DFT results

CdZrSi₂O₇ [C2], -3% [100] uniaxial strain; HSE06; longest distance from Cd to its first shell of neighbours: 2.266 Å; mean transverse strain: 0.991 %
CsRbNa₂Cd₂O₄ [C2], (001)-plane biaxial strain: -1.2%; r2SCAN; longest distance from Cd to its first shell of neighbours: 2.254 Å; strain normal to the (001) plane: 1.367 %